{"compound": "orthorhombic MgIrSn₂", "space_group": "Cmcm, no. 63", "method": "DFT-PBEsol", "average volume per atom [Å^3/atom]": 20.2}
{"compound": "triclinic CuV₂O₆ (copper(II) metavanadate)", "space_group": "P1̄, no. 2", "method": "HISS", "remark": "doubtful", "hole conductivity effective mass (directional harmonic mean) [m_e]": 2.750}
{"compound": "Ca2ZrPbO6", "space_group": "P21/c", "system": "on the lattice of Sr2ZrPbO6", "method": "hybrid DFT (HSE06)", "median energy of optical transitions [eV]": 8.261}
{"compound": "CaMgMo2N6", "space_group": "P1", "system": "-1% biaxial strain in the (010) plane", "method": "DFT-PBEsol", "remark": "doubtful: it relaxed to a cell whose proportions differ from the given one's by over 8%", "hole conductivity effective mass (directional harmonic mean) [m_e]": 0.960, "total energy per atom referenced to zero strain [meV atom⁻¹]": 1.499, "mean biaxial stress (tension positive) [GPa]": -1.604}
{"compound": "trigonal PtAlNi", "space_group": "P3m1, no. 156", "method": "N12", "average volume per atom [Å^3/atom]": 13.3}
{"compound": "orthorhombic Ca₃ZnO₄", "space_group": "Amm2, no. 38", "method": "MACE-MPA-0 (machine-learned potential)", "lowest q = 0 optical phonon frequency ν_opt (minus sign if imaginary) [1/cm]": 59.64}
{"compound": "triclinic Nb₃O₅", "space_group": "P1, no. 1", "method": "DFT (r2SCAN)", "crystallographic density Dx [g/cc]": 6.212, "mean distance to the closest neighbouring atom [angstrom]": 2.048, "lattice parameter a [angstrom]": 5.091, "cell length b [angstrom]": 6.172, "unit-cell parameter c [angstrom]": 6.800, "mean distance between the O site and its first-shell neighbors [angstrom]": 2.111}
{"compound": "rhombohedral CaMgC₂N₄", "space_group": "R3̄m, no. 166", "method": "GW (G0W0 from r²SCAN)", "calculated band gap [eV]": 5.94}
{"compound": "PtSSe", "space_group": "P3m1", "system": "+3% biaxial strain in the (0001) plane, other dimensions held", "method": "r²SCAN+rVV10", "mean distance to the closest neighbouring atom [angstrom]": 2.478, "shortest Pt–X distance (X in the first shell) [angstrom]": 2.443, "maximum first-shell Pt–neighbour separation r_max [angstrom]": 2.524}
{"compound": "Ag3InSb2", "space_group": "Cmcm", "method": "PET-OMAD-S (machine-learned potential)", "formation energy [eV/atom]": 0.05}
{"compound": "tetragonal YSbO₄", "space_group": "I4₁/amd, no. 141", "method": "DFT-PBEsol", "elastic tensor component C33 [GPa]": 283.7, "elastic tensor component C44 [GPa]": 51.57, "νH": 0.345, "longitudinal acoustic velocity (polycrystalline average) [km s⁻¹]": 6.053, "polycrystalline shear wave velocity [km s⁻¹]": 2.943, "θD from the mean sound velocity [K]": 402.9}
{"compound": "pyrite platinum dinitride", "method": "r²SCAN+D3(BJ)+SOC", "average volume per atom [Å^3/atom]": 9.2}